Calculated properties

1. Ba6SnNb4O18 (R-3m), interstitial H: r²SCAN with HSE06 band edges (0/+) thermodynamic transition level above the valence band edge 3.98 eV, (0/+) thermodynamic transition level below the conduction band edge 0.78 eV
2. theta-aluminum oxide, N(O)-F(O) pair: HSE06 (+/2+) thermodynamic transition level above the valence band edge 0.76 eV, (+/2+) thermodynamic transition level below the conduction band edge 5.81 eV, (0/+) thermodynamic transition level above the valence band edge 1.83 eV, (0/+) thermodynamic transition level below the conduction band edge 4.74 eV, (2-/0) thermodynamic transition level above the valence band edge 6.47 eV, (2-/0) thermodynamic transition level below the conduction band edge 0.10 eV
3. LaGaTe2 (P21/m), I on Te's site, site 2e at 0.7 0.25 0.42: r²SCAN+rVV10 with HSE06 band edges (0/+) thermodynamic transition level above the valence band edge 1.52 eV, (0/+) thermodynamic transition level below the conduction band edge 0.00 eV
4. Cu2ZnSiSe2S2 (C2), interstitial H: HSE06 (-/+) thermodynamic transition level above the valence band edge 0.94 eV, (-/+) thermodynamic transition level below the conduction band edge 1.12 eV
5. HfNb3O6 (R-3), V(Nb): HSE06 (remark: further charges may be stable) (0/+) thermodynamic transition level above the valence band edge 0.47 eV, (0/+) thermodynamic transition level below the conduction band edge 1.54 eV, (-/0) thermodynamic transition level above the valence band edge 0.96 eV, (-/0) thermodynamic transition level below the conduction band edge 1.04 eV, (2-/-) thermodynamic transition level above the valence band edge 1.43 eV, (2-/-) thermodynamic transition level below the conduction band edge 0.58 eV
6. quartz-type germania, N(O)-N(O) pair: PBE0 (0/+) thermodynamic transition level above the valence band edge 3.53 eV, (2-/0) thermodynamic transition level above the valence band edge 4.76 eV
7. In3(PO4)2 (I-43d), interstitial H: HSE06 (-/+) thermodynamic transition level above the valence band edge 3.48 eV, (-/+) thermodynamic transition level below the conduction band edge 1.01 eV
8. Hf2(CN2)N2 (P-3m1), N(i): DD-RSH-CAM (remark: further charges may be stable) (-/0) thermodynamic transition level above the valence band edge 1.51 eV, (-/0) thermodynamic transition level below the conduction band edge 2.48 eV, (2-/-) thermodynamic transition level above the valence band edge 2.59 eV, (2-/-) thermodynamic transition level below the conduction band edge 1.40 eV, (3-/2-) thermodynamic transition level above the valence band edge 2.94 eV, (3-/2-) thermodynamic transition level below the conduction band edge 1.04 eV
9. Ba2YAlSe5 (P-1), La(Ba), Wyckoff 2i, at 0.13 0.48 0.29 in direct coordinates: r²SCAN+rVV10 with HSE06 band edges (0/+) thermodynamic transition level above the valence band edge 2.48 eV, (0/+) thermodynamic transition level below the conduction band edge 0.05 eV
10. ordered Ga0.25Al0.75N (P-43m), C(N): HSE06 (0/+) thermodynamic transition level above the valence band edge 0.74 eV, (0/+) thermodynamic transition level below the conduction band edge 3.89 eV, (-/0) thermodynamic transition level above the valence band edge 1.64 eV, (-/0) thermodynamic transition level below the conduction band edge 2.99 eV
11. praseodymium oxytelluride (I4/mmm), Pr(i): r²SCAN with HSE06 band edges (remark: 4f levels left out) (2+/3+) thermodynamic transition level above the valence band edge 1.20 eV, (2+/3+) thermodynamic transition level below the conduction band edge 1.16 eV, (+/2+) thermodynamic transition level above the valence band edge 1.32 eV, (+/2+) thermodynamic transition level below the conduction band edge 1.04 eV, (0/+) thermodynamic transition level above the valence band edge 2.11 eV, (0/+) thermodynamic transition level below the conduction band edge 0.26 eV
12. ordered BaSe0.8S0.2 (Immm), K(Ba), Wyckoff position 2a (0, 0, 0): r²SCAN+rVV10 with HSE06 band edges (remark: further charges may be stable) (-/0) thermodynamic transition level above the valence band edge 0.34 eV, (-/0) thermodynamic transition level below the conduction band edge 2.50 eV